crystal; symmetry; system; functional; remark; result
amorphous InGaO_x (In/Ga = 1/5); -; "Ga atom (bonded to 5 O; 2.82 Å from the defect) at interstitial H (charge +1; as a hydroxyl; nearest metals Ga at 2.3 Å, Ga at 2.6 Å, Ga at 2.8 Å, Ga at 2.8 Å and Ga at 2.8 Å)"; HSE06 on r2SCAN geometries; "such values missed their lab check; a learned potential made the glass"; ⁷¹Ga NMR quadrupolar coupling parameter C_Q 15.5 MHz
reaction HfCl4(PH3)(g) + e⁻ → HfCl4⁺(g) + PH3(g) + 2e⁻; -; -; CCSD(T)//ωB97X-D3(BJ); not checked against measurements; thermochemical threshold at 0 K 11.90 eV
cubic W; Im-3m; solute element Si at the (110)-oriented free surface, unreconstructed, with the step along [1-11], on the vicinal (5 4 -1) surface with terraces 11.6 Å wide, one Si per 8.2 Å of step; RPBE on rescaled PBEsol geometries; the same calculation in r2SCAN+rVV10 missed its lab check; "step binding energy (most stable step site vs. most stable terrace site, positive if the step is favored) 0.39 eV; change in step line energy upon Si segregation from the terrace to the step edge -48 meV/Å; log10 of the step-to-terrace site occupancy ratio (most stable site of each, dilute Boltzmann estimate at 25 °C) 6.7; log10 of the step-to-terrace site occupancy ratio (most stable site of each, dilute Boltzmann estimate at 200 °C) 4.2; log10 of the step-to-terrace site occupancy ratio (most stable site of each, dilute Boltzmann estimate at 400 °C) 3.0"
diamond (C); -; Si–vacancy pair (VC–SiC), net spin 1 μB at charge -1 and 0 μB at charge -2; r2SCAN; such values missed their lab check; "FWHM at 0 K of the luminescence from electron capture by a centre of charge -1 0.18 eV; 0 K emission peak width (FWHM) for capture of a VBM hole by the -2 charge state 0.12 eV"
sapphire (Al2O3); -; Cu–La defect pair (Cu_i–La_Al), charge 0, spin 1/2, about C1 symmetry, nucleus: O with 3 Al at 1.77 to 1.87 Å and 1 La at 2.18 Å, 2.38 Å from the atom with the most spin; DD-PBE0 on HSE06 geometries; this charge is never the stable one; "a_iso(¹⁷O) -100 MHz; anisotropic ¹⁷O hyperfine coupling constant b (A∥ = a + 2b) -10.9 MHz; ¹⁷O C_Q 3.37 MHz; spin-up minus spin-down electron count in the atom's Voronoi cell 0.083 electrons"
gas-phase protolysis Mo(CH2CHCH2)Cp(CO)2 + HN(CH3)2 → Mo(N(CH3)2)Cp(CO)2 + CH3CHCH2; -; -; r2SCAN-D4//ωB97X-D3(BJ); the same calculation in ωB97M-V missed its lab check on activation energies; 298 K activation enthalpy for the singlet channel measured from the separated-reactant asymptote 76.4 kJ mol⁻¹
gas-phase dissociative ionization e⁻ + Ti(OMe)4(SMe2) → Ti(OMe)3(SMe2)⁺ + OCH3 + 2 e⁻; -; -; ωB97M-V//ωB97X-D3(BJ); not checked against measurements; thermochemical threshold at 0 K 8.87 eV
a Ga vacancy near the interface of Al2O3 on As-terminated In0.5Ga0.5As(001); -; 2.4 Å into the In0.5Ga0.5As from interface 1, the upper As-terminated (001) face of In0.5Ga0.5As against Al2O3, at a site bonded to 4 As; r2SCAN; "one site in one model; one charge is only metastable; includes a wider rearrangement of the stack; the carrier is trapped on other atoms nearby; not converged with the cell's size; the same calculation in HSE06 missed its lab check"; "-1/-2 CTL relative to the In0.5Ga0.5As VBM 0.65 eV; -2/-3 CTL relative to the In0.5Ga0.5As VBM 0.40 eV"
zincblende GaAs; -; vacancy–Si defect pair (VGa–SiAs), net spin 0 μB at charge -2 and 1 μB at charge -3; DD-r2SCAN; "the pair isn't bound at some charges; such values missed their lab check"; "lattice relaxation energy in charge state -2, starting from the relaxed structure of charge state -3 0.14 eV; Huang–Rhys factor on the q = -2 potential energy surface, starting from the q = -3 structure 8.2; accepting-mode phonon energy ħΩ for charge state -2, along the -2/-3 configuration coordinate 16 meV; lattice relaxation energy in charge state -3, starting from the relaxed structure of charge state -2 0.15 eV; Huang–Rhys factor on the q = -3 potential energy surface, starting from the q = -2 structure 9.3; accepting-mode phonon energy ħΩ for charge state -3, along the -2/-3 configuration coordinate 16 meV"
α-cristobalite SiO2(101) with 4.9 single silanols per nm²; -; band of the symmetric C-H stretch of CH3 bonded to O (3 modes per cell) at the reacting site after the step O-H* + Si(nPr)(OMe)3 → O-Si(OMe)3* + C3H8, 1.6 nm² cell; PBEsol; "not checked against measurements; the product may have lower forms; rough, from few k-points"; IR intensity per cell summed over both in-plane directions 100 km/mol
B4 ZnO; -; vacancy–Ga defect pair (VZn–GaZn), in its lowest form at each charge; HSE06; not checked against measurements; "relaxation volume ΔV_rel of the +1 charge state, Fermi energy at the valence band edge 5.0 Å^3; relaxation volume of the defect with charge +1, electron chemical potential at the CBM 7.6 Å^3; rate of change of the formation energy with equibiaxial tensile strain in (001), charge +1, Fermi level at the top of the valence band -42 meV/%; dE_f/dε for uniaxial stress ∥ [100] (ε > 0 in tension, q = +1, E_F = E_VBM, min. over orientations) -19 meV/%; formation energy change per unit tensile strain under [100] uniaxial stress, highest value over orientations, q = +1, E_F at the valence band maximum -8 meV/%"
cubic Mg1 O1; Fm-3m; vacancy–Sc defect pair (VMg–ScMg), charge 0, spin 1/2, about Cs symmetry; PBEsol on HSE06 geometries; HSE06, which gave the structure, may spread the hole too far; "combined contribution of all magnesium atoms to the net spin magnetisation -0.01 electrons; combined contribution of all oxygen atoms to the net spin magnetisation 1.01 electrons; combined contribution of all scandium atoms to the net spin magnetisation 0.00 electrons"
hafnon (HfSiO4); -; Y–Si defect pair (YHf–SiHf), charge -2, spin 1/2, about C1 symmetry, nucleus: Si with 3 O at 1.70 to 1.75 Å, part of the defect and with the most spin; PBEsol on HSE06 geometries; -; spin-up minus spin-down electron count in the atom's Voronoi cell 0.589 electrons
borosilicate glass (BSG) with 4 B atoms per 15 Si atoms (Si30B8O72 cell); -; one HF molecule, at one cell's lowest site, centred 2.59 Å from the nearest atom of the undisturbed glass, closest contact H to O 1.69 Å; rev-vdW-DF2 on r2SCAN+rVV10 geometries; "not checked against measurements; the glass is a bond-switching model"; insertion energy (from the gas phase, negative when bound) -0.48 eV
clean (10-10) face of GaN; -; "reaction Mg(C5H5)2(g) → MgC5H5* + C5H5* (dissociative adsorption; MgC5H5 goes to the N atom and C5H5 to the Ga atom) at two top atoms that face each other across a trough (bare Ga and bare N), 1.32 nm² cell"; rev-vdW-DF2//r2SCAN+rVV10; not checked against measurements; product energy referenced to the separated reactants -2.23 eV
NiSi; Pnma; free-standing 1.11 nm thick (001) film, 16 atomic layers, both faces Si-terminated and cut 0.59 Å above the next Ni layer, with 5.9 F atoms/nm² adsorbed in an ordered layer on the top face; RPBE on rescaled r2SCAN geometries; this method missed its lab check on elements' work functions; work function Φ averaged over both faces 5.01 eV